First-principles data

amorphous ternary oxide containing indium and gallium in a mole ratio of 1 to 1, Ga atom (bonded to 5 O; 2.04 Å from the defect) at an O vacancy (charge +2; the missing O was bonded to 3 In and 1 Ga; nearest metals Ga at 2.0 Å, In at 2.3 Å, In at 2.5 Å, In at 2.7 Å and In at 3.3 Å) | HSE06 on r²SCAN geometries (remark: such values missed their lab check; a learned potential made the glass) | quadrupole coupling C_Q of ⁷¹Ga -24.8 MHz
SrTiO3-based perovskite alloy with 1 La on the Sr sublattice and 1 Al on the Ti sublattice per 4 formula units, lowest arrangement found, (001) film clamped to the lattice of SrMoO3, space group P1, pseudocubic axes a ≤ b | PBEsol on r²SCAN+rVV10 geometries (remark: not checked against measurements; for one orientation of the dopants) | mean Born effective charge of O along a -2.85 e | mean Born effective charge of O along b -2.85 e | mean Born effective charge of O along c -2.97 e
pristine am-InGaZnO4 surface, C atom (bonded to 3 H and C; one of 2 alike) of intact adsorbed iPrOH, coverage 0.86 per nm² | HSE06 ΔSCF on r²SCAN+rVV10 geometries (remark: not checked against measurements; one small patch, and a learned potential made the glass) | core-level C 1s binding-energy shift (relative to C bonded to 3 H and C in gaseous iPrOH) -0.05 eV
reactant-side complex (HfI4 + Si(OCH3)(OSiH3)3 → Hf(CH3O)I3 + SiI(OSiH3)3, gas phase), singlet; second reactant: a molecular model of a methoxy group; surface modeled: silica | PW6B95-D3(BJ)//ωB97X-D3(BJ) (remark: not checked against measurements) | enthalpy at 298 K relative to the separated reactants -110.5 kJ/mol
pseudomorphic Al0.25Ga0.75N/GaN(0001), Ga atom (bonded to 4 N at 1.95 to 1.96 Å; 1.0 Å into the GaN from the interface at the Ga face (0001) of GaN) in a stack | r²SCAN ΔSCF on HSE06 geometries (remark: atoms' shifts narrowly missed their lab check; one small model of the interface; the alloy is an ordered stand-in) | core-level Ga 2p binding-energy shift (relative to the mean line inside the GaN) 0.06 eV
CHCO* → CHC* + O* on Ru(0001) with 11.8 × 10¹⁴ O atoms/cm² present beforehand, 1.02 nm² cell | harmonic transition-state theory on rev-vdW-DF2 (remark: this method missed its lab check on clean surfaces' barriers) | log10 of the backward rate constant in s⁻¹ (300 °C, per site at unit coverages) -2.2
second transition state in the aqueous cleavage of the Si-C bond of Si(CH2SiH3)(OH)2-CH2SiH3 (a cluster model of SiC or SiCO) by F⁻, 3 further explicit waters, etchant at 1 mol/L, associative path; at this point: Si-C breaks and H transfer | B3LYP-D4/C-PCM | Si-C distance (bond to the leaving group) 2.780 Å | magnitude of the imaginary frequency 276 cm-1
CH3C(CH)O adsorbed on Mo(110) | r²SCAN+rVV10//rev-vdW-DF2 (remark: the same calculation in rev-vdW-DF2 missed its lab check) | formation energy (against CH4(g), H2O(g) and H2(g)) 1.46 eV
reaction Ni(tmeda)* → Ni* + tmeda* on Al/Ni-terminated NiAl(110), tmeda: tetramethylethylenediamine | optB88-vdW//rev-vdW-DF2 (remark: this method puts whole depositions too far uphill) | reaction energy (each species adsorbed separately) 0.51 eV
Ge(111) with a monolayer of H (one on each outermost Ge atom), etch step (*Ge)GeF3 + HF(g) → *GeH + GeF4(g) (HF breaking the last Ge-Ge back bond; once the site has reacted with 2 HF), 1.25 nm² cell | r²SCAN+rVV10 (remark: its k-points omit Γ, so the gap may be too wide; may include the relief of strain in an etched pit; other bonds change too; the product probably lies well above its usual form) | calculated gap of the thin slab with its surface states (after the step, with any gaseous product gone) 1.45 eV
α-cristobalite SiO2(101) with 4.9 single silanols per nm², etch step (*O)SiF3 + H2(g) → *OH + SiHF3(g) (H2 breaking the last Si-O back bond; once the site has reacted with 2 HF), 1.63 nm² cell | RPBE//r²SCAN+rVV10 (remark: r2SCAN+rVV10 missed its lab check on barriers) | activation barrier (from the adsorbed state) 2.67 eV | transition-state energy (relative to the separated reactants) 2.77 eV | reverse barrier (from the adsorbed products) 1.89 eV | overall barrier (largest rise from any state to a later one, desorption included) 2.77 eV
reaction Ni(dmap)* → Ni* + dmap* on Ni-terminated δ-Ni2Si(100) (axes b < a < c), dmap: 1-dimethylamino-2-propoxide | harmonic transition-state theory on rev-vdW-DF2 (remark: this method missed its lab check on barriers) | log10 of the forward rate constant in s⁻¹ (200 °C) 0.4 | log10 of the forward rate constant in s⁻¹ (300 °C) 2.7 | log10 of the forward rate constant in s⁻¹ (400 °C) 4.4 | log10 of the backward rate constant in s⁻¹ (300 °C, per site at unit coverages) 2.1
amorphous Al2O3 surface bearing 7.2 OH groups per nm², WOCl4 adsorbed, 1.11 nm² cell | r²SCAN+rVV10 (remark: not checked against measurements; includes a surface proton's move; one patch of a glass that a learned potential made; the slab has a lower form) | molecular adsorption energy (negative if bound) -1.79 eV
the gas-phase dissociation GaH3(NCMe) → GaH2(NCMe) + H, NCMe: acetonitrile | r²SCAN-D4//ωB97X-D3(BJ) (remark: not checked against measurements) | bond dissociation energy at 0 K 3.35 eV
atomic H adsorbed on β-Si3N4(0001) with 6.0 Cl and 6.0 NH per nm², coverage 0.67 per nm² | r²SCAN+rVV10 (remark: not checked against measurements) | adsorption energy (negative if bound) -0.08 eV | adsorption energy (against half a free H2 molecule) 2.25 eV
monoclinic HfO2(001) on amorphous SiO2, Si atom (bonded to 4 O at 1.59 to 1.64 Å; 2.2 Å from the defect's centre; 3.0 Å into the amorphous SiO2 from the interface) at interstitial H (charge +1; 2.2 Å into the amorphous SiO2 from the interface) in a stack | HSE (remark: one small model of the interface; includes a wider rearrangement of the stack) | intrinsic-atomic-orbital (IAO) charge of Si (ground state) 1.83 e